At the ωB97M-V with measured sublimation enthalpies and rev-vdW-DF2's formation energy of the solid level, the reaction Rh(CH2CHCH2)3(g) + AlH(CH3)2(g) → RhAl(s) + 11/3 CH3CHCH2(g) (remark: this method missed its lab check) shows a ΔH_rxn(298 K) of -4.44 eV.

According to ωB97M-V with measured sublimation enthalpies, the reaction 2 Al(CH3)3(g) + WO2Cl2(g) → W(s) + 2 AlCl(g) + 2 CO(g) + 3 H2(g) + 4 CH3(g) (remark: this method missed its lab check) has a ΔH_rxn(298 K) of 10.80 eV.

At the ωB97M-V with measured sublimation enthalpies level, the reaction Rh(acac)(CO)2(g) + 2 O3(g) → Rh(s) + 3 CO2(g) + 4 CO(g) + 7/2 H2(g) (acac: acetylacetonate) (remark: this method missed its lab check) shows a ΔH_rxn(298 K) of -13.84 eV.

According to CCSD(T) with measured sublimation enthalpies, the reaction Pt(CH3)3Cp(g) + 71/4 O3(g) → Pt(s) + 8 CO2(g) + 21/4 H2(g) + 71/4 O2(g) + 7/4 H2O(g) has a ΔH_rxn(298 K) of -66.82 eV.

At the ωB97M-V with measured sublimation enthalpies and rev-vdW-DF2's formation energy of the solid level, the reaction Ni(acac)2(g) + 2 SiH4(g) → NiSi2(s) + 2 CH2CCHCCH(g) + 3 H2(g) + 4 H2O(g) (acac: acetylacetonate) (remark: this method missed its lab check) shows a ΔH_rxn(298 K) of 5.37 eV.

At the ωB97M-V with measured sublimation enthalpies level, the reaction Ni(CH2CHCH2)Cp(g) + 16 N2O(g) → Ni(s) + 8 CO2(g) + 5 H2(g) + 16 N2(g) (remark: this method missed its lab check) shows a ΔH_rxn(298 K) of -49.71 eV.

According to CCSD(T) with measured sublimation enthalpies and rev-vdW-DF2's formation energy of the solid, the reaction WO2Cl2(g) + 5 SiH3CH3(g) → WSi2(s) + SiCl2(g) + 2 SiO(g) + 15/2 H2(g) + 5 CH3(g) has a ΔH_rxn(298 K) of 11.81 eV.

At the ωB97M-V with measured sublimation enthalpies and rev-vdW-DF2's formation energy of the solid level, the reaction CoH(PF3)4(g) + 2 SiH2I2(g) → CoSi2(s) + 4 PF3(g) + 1/2 H2(g) + 4 HI(g) (remark: this method missed its lab check) shows a ΔH_rxn(298 K) of 1.62 eV.

At the ωB97M-V with measured sublimation enthalpies and rev-vdW-DF2's formation energy of the solid level, the reaction Sc(acac)3(g) + 1/2 Si2H6(g) → ScSi(s) + 9/4 CH3C(O)CHCCH2(g) + 15/4 CO(g) + 21/4 H2(g) (acac: acetylacetonate) (remark: this method missed its lab check) shows a ΔH_rxn(298 K) of 12.72 eV.

According to ωB97M-V with measured sublimation enthalpies, the reaction Co(tmeda)Cl2(g) + 1/2 (CH3)3CNH2(g) → Co(s) + 5/6 tmeda(g) + 1/2 CH3C(CH2)NH2(g) + 7/12 C2H4(g) + 1/3 HCN(g) + 2 HCl(g) (tmeda: tetramethylethylenediamine) (remark: this method missed its lab check) has a ΔH_rxn(298 K) of 2.90 eV.

According to ωB97M(2) with measured sublimation enthalpies and rev-vdW-DF2's formation energy of the solid, 5 TiI4(g) + 4 SiCl4(g) + 18 H2(g) → Ti5Si4(s) + 16 HCl(g) + 20 HI(g) (remark: the same calculation in ωB97M-V missed its lab check) has a ΔH_rxn(298 K) of 25.38 eV.

According to ωB97M-V with measured sublimation enthalpies and rev-vdW-DF2's formation energy of the solid, the reaction 2 MoOCl4(g) + 4 SiH3Cl(g) → MoSi2(s) + MoO2Cl2(g) + 2 SiCl2(g) + 3 Cl2(g) + 6 H2(g) (remark: this method missed its lab check) has a ΔH_rxn(298 K) of 5.52 eV.

According to CCSD(T) with measured sublimation enthalpies, the reaction RuCp2(g) + 8/3 HCHO(g) → Ru(s) + 5 C2H2(g) + 8/3 CO(g) + 8/3 H2(g) has a ΔH_rxn(298 K) of 9.55 eV.

At the ωB97M-V with measured sublimation enthalpies and rev-vdW-DF2's formation energy of the solid level, the reaction 5 Ti(CH3)2Cp2(g) + 6 Si2Cl6(g) + 20 H2(g) → Ti5Si3(s) + 9 SiCl4(g) + 30 C2H4(g) (remark: this method missed its lab check) shows a ΔH_rxn(298 K) of 3.42 eV.